Computed values

ferroelectric orthorhombic ZrO$_{2}$, Cr dopant on a Zr site; DD-RSH-CAM (remark: less sure for a partly filled d or f shell; a charge may not be stable; the carriers may be the host's own; this method missed its lab check); trap level E$_{t}$ − E$_{v}$ (−3/−2) 6.27 eV; trap depth E$_{c}$ − E$_{t}$ (−3/−2) 0.19 eV